Simulation summary

With PBEsol + transition-state theory with r2SCAN vibrations, we obtain for a surface Si vacancy on Si-terminated WSi₂(112) (C11b phase) (most stable of the surface-atom displacements tried in the original surface cell) (remark: the same calculation in r2SCAN missed its lab check on pure metals' adatoms; may depend on the cell's size; this form of the face wouldn't be stable in equilibrium; may not be converged with the cell's size) a log10 of the surface mass-transport diffusivity δD (cm³/s) at 100 °C across [111̄], stoichiometric crystal of -25.5, a log10 of the surface mass-transport diffusivity δD (cm³/s) at 300 °C across [111̄], stoichiometric crystal of -20.1 and a log10 of the surface mass-transport diffusivity δD (cm³/s) at 400 °C across [111̄], stoichiometric crystal of -18.6.